Calculated properties

With HSE06, we obtain for a neutral Al-on-Ga antisite in GaAl3N2As2 (Pm) (32-atom cell, from the pure elements) (remark: doubtful: it includes the strain energy of another functional's geometry) a defect formation energy of -1.04 eV.

With LDA, we obtain for I substituting for S in HfSnS2Te2 (P-3m1) (1 in 8) a density of states within about 0.4 eV of the Fermi level of 0.319 states/eV per atom.

With PET-OMAD-S (machine-learned potential), we obtain for TiTaSn (I4/mmm) a volume of 19.1 Å³/atom.

With PBEsol, we obtain for a (010)-oriented NbPtGe surface (P21/m, monoclinic) (3.9 Å thick) a work function of 4.61 eV.

With HSE06, we obtain for HfTiMnRh (P4mm, tetragonal) a calculated band gap of 0.00 eV.

With HSE06, we obtain for a (110)-oriented Fr2NbBr6 surface (Fm-3m, cubic) (3.8 Å thick) a work function of 4.28 eV.

Calculations on the (010) surface of V4W5 (C2/m) (4.3 Å film) with PBEsol yield a density of states within about 0.2 eV of the Fermi level of 1.444 states/eV per atom.

With AM05, we obtain for a (10-10)-oriented YNi2Ga surface (R-3m, rhombohedral) (11.8 Å thick) a calculated band gap of 0.00 eV.

Calculations on Sb substituting for P (site 3 of 3) in La2Ni4GeP3 (Cmm2) (1 in 9) with HSE06 yield a substitution energy of 0.63 eV.

With PBEsol, we obtain for the (100) surface of CaGa2Al2 (P4/nmm) (4.3 Å film) (remark: doubtful) a density of states within about 0.2 eV of the Fermi level of 0.383 states/eV per atom.

Calculations on a neutral In vacancy defect (VIn) (site 1 of 3) in ordered In1.5Al1.5N2As (Cm, monoclinic) (36-site supercell) with r2SCAN+D4 yield a density of states within about 0.4 eV of the Fermi level of 0.137 states/eV per atom.

With SCAN, we obtain for a sheet of ordered SnS0.25Se1.75 (Cm, monoclinic) (2 layers thick) (remark: doubtful) a mean electron mass of 0.32 m_e.

Calculations on ordered In0.25Al0.625Ga0.125P0.75Sb0.25 (Pm, monoclinic) with PBEsol yield an energy of formation of -0.31 eV/atom.

Calculations on neutral antisite Rh on the Mg sublattice (RhMg) in ordered Mg0.5Zn0.5Rh (P4/mmm, tetragonal) (32-atom supercell, elemental reference states) with r2SCAN+SOC yield a defect formation energy of 1.58 eV.

With PBEsol, we obtain for Ta2MoMn (P4/mmm, tetragonal) a density of states within about 0.4 eV of the Fermi level of 0.634 states/eV per atom.

Calculations on ordered AlP0.2Sb0.4As0.4 (Cm, monoclinic) with WC yield an energy of formation of -0.34 eV/atom.

With r2SCAN-L, we obtain for Sc-site Hf (HfSc) (8-fold site) in Sc4PtZn2Ga (R-3m, rhombohedral) (sublattice concentration 1/16) (remark: doubtful: it includes the strain energy of another functional's geometry) a substitution energy of 0.55 eV.

With MVS, we obtain for neutral antisite Li on the Nb sublattice (LiNb) in Li3NbO4 (Pmn21, orthorhombic) (32-site supercell) a calculated widest gap near the Fermi level of 3.485 eV and a calculated gap between filled and empty levels of 1.186 eV.

Calculations on LaZnSi (I41md, tetragonal) with optB86b-vdW yield a calculated band gap of 0.00 eV.

Calculations on ordered CrFe2Al0.5Ga0.5 (P-4m2, tetragonal) with optPBE-vdW (remark: doubtful) yield a volume of 12.2 Å³/atom.

Calculations on a sheet of ZnTe (R-3m, rhombohedral) (2 layers thick) with mTASK yield a mean electron mass of 0.12 m_e.

Calculations on a (100)-oriented Al6PAs5 surface (C2, monoclinic) (6.0 Å thick) with HISS (remark: doubtful: it includes the strain energy of another functional's geometry) yield a surface energy of 0.96 J/m2.

Calculations on a (11-20)-oriented ordered Cd0.8Zn0.2S surface (R3m, rhombohedral) (8.1 Å thick) with r2SCAN yield an electron affinity of 4.08 eV.

Calculations on the (110) surface of WCrB2 (I41md) (5.3 Å film) with HISS (remark: doubtful: it includes the strain energy of another functional's geometry) yield a surface energy of 3.09 J/m2.